Computed values

## hexagonal close-packed magnesium, under biaxial strain of -3.6% in the (11-20) plane, other dimensions fixed
DFT-LDA results
Fermi-surface average of v<sub>F</sub>: 9.960 10⁵ m/s

## In<sub>2</sub>GaAlO<sub>6</sub> (Cm), -0.8% [010] uniaxial strain
PET-OMAD-S+D3(BJ) (machine-learned potential) results
ΔE vs. the undeformed cell: 0.449 meV atom⁻¹
uniaxial stress (tension positive): -1.593 GPa